Calculated properties

Formula	System	Method	Remark	Result
In-Zn-O in the amorphous phase (In:Zn at. ratio 5:1)	O atom (of a hydroxyl; neighbours In at 2.20 Å (which has 6 O), In at 2.23 Å (6 O), In at 2.29 Å (6 O); H at 0.995 Å; 1.0 Å from the defect) at interstitial H (charge +1; as a hydroxyl; nearest metals In at 2.6 Å, In at 2.7 Å, In at 2.7 Å, In at 2.8 Å and In at 3.0 Å)	LAK ΔSCF on r²SCAN geometries	a learned potential made the glass; without the cell's charged background, about 0.2 eV higher per unit of positive charge	core-electron binding energy shift ΔCEBE of O 1s from the O mean in the defect-free film 2.06 eV
monoclinic (P21/c) HfO2 with Al on 6.25% of the cation sites and compensating vacancies on 1.56% of the O sites	clamped to the polar phase's (001) plane at -1% biaxial strain, in its own lowest orientation, one quasi-random Hf30Al2O63 cell	HSE06 on r²SCAN+rVV10 geometries	not checked against measurements	energy difference from the polar Pca2_1 film, E − E_film(Pca2_1) -51.1 meV per formula unit
GaP(001)-(2×2), H-covered	reaction In(CH3)3(g) + H* → In(CH3)2* + CH4(g) (exchange with a surface group; the molecule's C atom bonds to the surface group's H atom, and the rest of the molecule stays on the surface) at a surface P atom, each dimer carrying one hydrogen atom, supercell area 1.18 nm²	r²SCAN+rVV10	-	transition-state interatomic distance of the C–H bond made in the reaction 1.53 Å; R(In-C) in the transition-state geometry, bond broken 2.36 Å; R(P-H) in the transition-state geometry, bond broken 1.64 Å; lower bound on the TS imaginary frequency 926 cm-1
amorphous In-Ga-Zn-O (In:Ga:Zn = 1:1:2)	O atom (bonded to 1 In, 1 Ga and 1 Zn; 2.80 Å from the defect) at an O vacancy holding one H (charge +1; as H on metal; the missing O was bonded to 2 In and 2 Zn; nearest metals Zn at 1.9 Å, In at 2.1 Å, In at 2.5 Å, Zn at 3.0 Å and Ga at 3.4 Å)	LAK on r²SCAN geometries	such values missed their lab check; a learned potential made the glass	¹⁷O NMR quadrupolar coupling parameter C_Q 4.14 MHz
*CH2CHCHC → *CHCHCHC + *H over Rh(111)	-	optB88-vdW//rev-vdW-DF2	the same calculation in rev-vdW-DF2 missed its lab check	activation energy (Ea) relative to the adsorbed reactant state 0.73 eV
clean α-Al2O3(0001) surface	C atom (in C2F3O2; bonded to 2 O and C) of reacted CF3COOH (split into C2F3O2 (on Al) and H (on O)), adsorbate coverage of 0.73 per nm²	r²SCAN ΔSCF on r²SCAN+rVV10 geometries	not checked against measurements; other products may be lower; less sure, as electrons probably drifted into a level that the hole pulls down	chemical shift ΔEb of the carbon 1s binding energy relative to carbon bonded to 2 oxygen atoms and to carbon in CF3COOH vapour -2.11 eV; ΔBE_final-state(C 1s) vs. C bonded to 2 O and C in CF3COOH(g) -1.73 eV
an extra Sr atom in amorphous InGaZnO4	Fermi level at mid-gap	r2SCAN	not checked against measurements; a learned potential made the glass	energetically favored charge state 2 e
the reaction RuO4(g) + 4 HCHO(g) → Ru(s) + 4 CO2(g) + 4 H2(g)	-	ωB97M(2) with measured sublimation enthalpies	the same calculation in ωB97M-V missed its lab check	change in enthalpy on reaction, ΔH, at 298 K -9.09 eV
*SiCl2N(CH3)2 → *N(CH3)2 + *SiCl2 on the Si-terminated (10-12) facet of TaSi2	-	harmonic transition-state theory on RPBE//rev-vdW-DF2	the barrier may be far too high, as the path may not begin at the reactant's lowest pose	log10(kf/s⁻¹) at 200 °C 3.4; log10(kf/s⁻¹) at 300 °C 5.1; log10(kf/s⁻¹) at 400 °C 6.3; log10 of the reverse rate constant in s⁻¹ at 300 °C, per site at unit coverages 6.8
gas-phase reaction RuCp2 + Si(OH)(NH2)3 → Ru(OSi(NH2)3)Cp + CpH	second reactant: a molecular model of a silanol on nitride; surface modeled: silicon nitride	r²SCAN-D4//ωB97X-D3(BJ)	not checked against measurements; the saddle lies below the separated products; another of the model's groups binds in the highest saddle, which may lie too low; part of the path wasn't followed, so the barrier may be higher	activation enthalpy ΔH‡ at 298 K for the singlet pathway from isolated reactants 144.9 kJ/mol
ytterbium-doped HfO2 in the polar Pca2_1 phase, Yb on 12.5% of cation sites with compensating V_O on 3.12% of O sites	σ = 0, Hf28Yb4O62 SQS (one configuration), monodomain, direction 1 = longest axis, direction 3 = +P defined from the fluorite structure	LDA	not checked against measurements	second-order elastic constant C11 367 GPa; second-order elastic constant C22 400 GPa; second-order elastic constant C33 403 GPa; second-order elastic constant C23 142 GPa; second-order elastic constant C13 133 GPa; second-order elastic constant C12 162 GPa
C at the Σ11 (113)[1-10] symmetric tilt grain boundary in fcc Ir	one solute atom per 0.86 nm²	PBEsol	the same calculation in r2SCAN missed its lab check	E_seg at the most stable segregation site, relative to an interstitial site in bulk Ir (negative if bound) -0.56 eV
OH-terminated α-cristobalite SiO2(101) with 4.9 single Si-OH groups per nm²	band of the O-H stretch of OH bonded to Si (2 modes per cell) at the reacting site before the step Hf-O-H* + HfCl4 → Hf-O-HfCl3* + HCl (earlier: HfCl4 binds at O-H and loses Cl as HCl, then H2O replaces the grafted group's Cl with OH, releasing HCl (three times)), 1.6 nm² surface cell	r²SCAN+rVV10	not checked against measurements	infrared band strength per cell for out-of-plane polarisation 8.9 km/mol
the gas-phase dissociation AlH(NMe2)⁻ → AlH + NMe2⁻	-	ωB97M-V//ωB97X-D3(BJ)	not checked against measurements	E_diss at 0 K 2.98 eV
PH3 adsorbed on H-terminated Ge(100)-(2×1) with one H per dimer atom	molecular adsorption, coverage 0.78 nm⁻²	r²SCAN+rVV10	-	distortion energy of the surface on adsorption 0.01 eV; E(adsorbate in adsorbed geometry) − E(relaxed free adsorbate) 0.00 eV; interaction energy between the distorted adsorbate and distorted surface -0.24 eV; adsorption energy contribution from nonlocal vdW correlation -0.15 eV; adsorption-induced change in zero-point energy 0.04 eV; highest harmonic vibrational frequency of the adsorbate 2406 cm-1
the gas-phase dissociation ZnCl2(NMe3)⁻ → ZnCl2⁻ + NMe3	-	ωB97M-V//ωB97X-D3(BJ)	not checked against measurements	E_diss at 0 K 0.41 eV